| formula | case | method | remark | quadrupole coupling C_Q of ¹⁷O [MHz] | field-gradient asymmetry η |
|---|---|---|---|---|---|
| InGaZnO4 quenched into the amorphous state at 3 K ps⁻¹ | O atom (bonded to 1 In and 2 Ga; 3.66 Å from the defect) at interstitial H (charge -1; as H on metal; nearest metals Zn at 1.8 Å, Zn at 2.0 Å, Ga at 2.0 Å, Ga at 2.8 Å and Zn at 3.1 Å) | DFT (r2SCAN) | such values missed their lab check; a learned potential made the glass; usually not the lowest form at this charge | 5.61 | 0.35 |